First-principles data

Crystal	Symmetry	Method	Long-wavelength limit of the optical refractive index n∞	High-frequency dielectric constant	Real part of the complex refractive index at 589 nm	Optical anisotropy Δn in the long-wavelength limit	Δn at 589 nm	V-number
Br3Mo	P63/mcm	r2SCAN+U+rVV10 shifted to the HSE06 gap	2.18	4.73	2.30	0.174	0.221	11